r²SCAN gives hexagonal F2 H1 Tl1 [P63/mmc] a C13 of 23.56 GPa, a C33 of 35.11 GPa, a C44 of 0.44 GPa, an isotropic Poisson ratio (VRH) of 0.470 and a speed of sound (longitudinal, polycrystalline) of 2.284 km s⁻¹. r²SCAN predicts that CsKOsO4 [I-4] (on the lattice of CsRbOsO4) has a calculated lowest direct band-gap energy E_dir of 1.688 eV.